bare Cu(100), ordered monolayer of the carboxylic acid C19H38O2 (R-COOH → RCOO* + ½ H2, R = octadecyl), 5.26 molecules per nm², 2 per cell by BEEF-vdW on rev-vdW-DF2 geometries (remark: this kind of calculation missed its lab check; such changes were mostly too negative) -> change in work function on coating -0.62 eV
clean W(110), ordered monolayer of the thiol C4H10S (R-SH → RS* + ½ H2, R = butyl), 3.54 molecules per nm², 1 per cell by optB88-vdW on rev-vdW-DF2 geometries (remark: this kind of calculation missed its lab check; such changes were mostly too negative; noisy by about 0.05 eV) -> change in work function on coating -1.71 eV